## O₄S₄Ti₃Zr in Cm, #8
DFT (PBEsol) results
average distance from O to its 3 nearest neighbors: 2.094 Å
average distance from S to its 3 nearest neighbors: 2.481 Å